Calculated properties

Q: What does ωB97X-D3(BJ) give for gaseous TiCl3(SMe) (name: trichloro(methanethiolato)titanium)?
A: The minimum center–ligand bond length r(Ti–Cl) is 2.160 angstrom, the maximum centre-to-ligand Ti–Cl distance is 2.181 angstrom, the distance between Ti and S is 2.212 angstrom, the θ<sub>min</sub>(Cl–Ti–Cl) is 110 degrees, the maximum bond angle θ(Cl-Ti-Cl) is 113 degrees and the min ∠Cl-Ti-S is 105 degrees.

Q: What does ωB97X-D3(BJ) give for gaseous TiCl3(OCH2CF3)⁺ (doublet, rearranged, cation of: trichloro(2,2,2-trifluoroethoxo)titanium)?
A: The shortest titanium–chlorine distance is 2.123 angstrom and the distance between Ti and O is 1.740 angstrom.